Computed values

1. orthorhombic BiRh3Te2 (space group Cmcm), (021) face: r2SCAN+rVV10 workfunction 4.50 eV